Computed values

Mn2SSe (R-3m), neutral Se vacancy, 28-atom cell by PBEsol => average nearest-neighbor outward relaxation at the defect site 0.400 angstrom, maximum displacement of a host atom from its unrelaxed position 0.417 angstrom
Sn₄Ge₅Si₅ (P1, no. 1), neutral Li interstitial defect (Liᵢ), relative to the pure elements, supercell of 28 atoms by MACE-MPA-0 (machine-learned potential) => energy of formation -0.2 eV
MnGa₄ (R3̄m, no. 166), Sn dopant on a Ga site (SnGa), site fraction 1/24 by LDA => mean density of states in a window of roughly ±0.4 eV centred on EF 0.447 states/eV per atom, net spin magnetization integrated over the cell 0.000 μB, max. atomic spin moment ms 1.064 μB
Ce₂NAs (R3̄m, no. 166) by PET-OMat-S (machine-learned potential) => B0 97 GPa
cesium triiodide (CsI₃) (Pnma, no. 62), (001) facet, 15.1 Å thick layer by PBEsol => VBM depth below vacuum 5.9 eV
Cs₃Bi₂AsF₁₈ (P3̄, no. 147) by r2SCAN => conduction-band effective mass 1.75 m0
2H-silicon carbide(112̄0) (P6₃mc, no. 186), 9.2 Å thick hydrogen-passivated film by HSE06@PBE => VBM depth below vacuum 5.7 eV
InGa₄AlAs₆ (P3m1, no. 156), neutral Al antisite on the As site (AlAs) (site 3 of 6), 36-atom host supercell by PBEsol => net spin magnetization integrated over the cell 0.091 μB, max. atomic spin moment ms 0.007 μB
InGa₂P₂As, (100)-oriented film, about 8 Å thick, orientation given in the ordered crystal's axes, with antimony in place of the outermost arsenic by PBE => theoretical lowest direct band-gap energy E_dir 1.276 eV
C15 ZrMo2 (Fd-3m), Sc substituting for Zr, 1 in 8 by LDA (remark: doubtful: it includes the strain energy of another functional's geometry) => substitution energy 0.3 eV
CaMgAsBr (Pmm2, no. 25), neutral As vacancy (VAs), 32-atom host supercell by PBE => average nearest-neighbor outward relaxation at the defect site -0.295 angstrom, maximum displacement of a host atom from its unrelaxed position 0.373 angstrom
Ti₃CN₂(101̄0) (P3̄m1, no. 164), 10.4 Å thick layer by PBE (remark: doubtful: it includes the strain energy of another functional's geometry) => surface energy per unit area 3.0 J/m²
monoclinic AlGaO3 (C2/m), (100) surface, 10.4 Å film by PBE => conduction band minimum below the vacuum level 4.3 eV
Mo2GeSi3 (Amm2), In substituting for Si (next to 3 Ge, 5 Mo and 2 Si), 16.7% In by LDA => mean density of states in a window of roughly ±0.4 eV centred on EF 0.272 states/eV per atom
Mo4AlCP2 (P-3m1), neutral Mo vacancy (next to 3 C), 32-atom cell, from the pure elements by LDA (remark: doubtful: it includes the strain energy of another functional's geometry) => energy of formation 1.4 eV
Ca2ZnWO6 (P21/c) by RPBE (remark: doubtful: it includes the strain energy of another functional's geometry) => E_form -2.2 eV per atom
beta-indium monoselenide, As dopant on a Se site (AsSe), site fraction 1/16 by PBE+D3 (remark: doubtful) => net spin magnetization integrated over the cell 0.002 μB, max. atomic spin moment ms 0.000 μB
ZrSnS₄ (P2/m, no. 10), two-dimensional crystal, 5L by r2SCAN+rVV10 => conduction band minimum below the vacuum level 6.4 eV
PdSeS(010) (P2₁2₁2₁, no. 19), 5.8 Å thick layer by PBEsol => surface energy per unit area 0.4 J/m²
Hf2CH (R-3m), (10-10) surface, 5.7 Å film by PBEsol => slab thickness between the outermost nuclei 4.481 angstrom, min. internuclear distance 2.067 angstrom
Si2CGe (P3m1), (11-20) surface, 5.2 Å film by PBE+D3(BJ) => mean density of states in a window of roughly ±0.2 eV centred on EF 0.481 states/eV per atom
fcc platinum by LDA (remark: doubtful) => mean density of states in a window of roughly ±0.4 eV centred on EF 1.565 states/eV per atom
AlGa₂P₃(100) (Cmc2₁, no. 36), 11.6 Å thick layer by PBE => conduction band minimum below the vacuum level 3.8 eV
θ-Al2Cu (I4/mcm), (101) surface, 9.4 Å film by PBEsol => mean density of states in a window of roughly ±0.2 eV centred on EF 0.383 states/eV per atom